First-principles data

a shorted capacitor of wurtzite Al0.75Sc0.25N (0001) between N-ended ZrN(111) electrodes, 8 cation planes thick, ordered alloy with zigzag chains of the rarer cation, rock-salt ZrN strained to fit the film, single domain, planes counted from the interface that the polarization points away from
functional: r2SCAN+rVV10
remark: not checked against measurements; an electrode reconstructed; an interface reacted
density of states at the Fermi level in cation plane 1: 0.00091 per eV per cation
density of states at the Fermi level in cation plane 2: 4e-05 per eV per cation
density of states at the Fermi level in cation plane 3: 1.3e-05 per eV per cation
density of states at the Fermi level in cation plane 4: 3e-06 per eV per cation
density of states at the Fermi level in cation plane 5: 5.7e-06 per eV per cation
density of states at the Fermi level in cation plane 6: 7.3e-05 per eV per cation

bare Mo(110) versus amorphous HfO2 with 6.7 OH per nm², initial uptake of MoO2Cl2 after the inhibitor acetylacetone (enol) (100 Pa; a layer with a one-molecule gap in each cell wherever it stays), precursor at 10 Pa
functional: transition-state theory on optB88-vdW//r2SCAN+rVV10 (no better than guessing on published processes)
remark: r2SCAN+rVV10 missed its lab check on sticking probabilities; first steps on ideal surfaces, not a film's selectivity; one patch of a glass that a learned potential made; this approach missed its lab check on selectivity; uptake on HfO2 is rough; uptake on Mo(110) may be too high
log10 of the uptake rate on Mo(110) over that on HfO2 (250 °C): 0.0